ZrTi3N4 in C2/m by r2SCAN -> mean density of states in a window of roughly ±0.4 eV centred on EF 0.389 states/eV per atom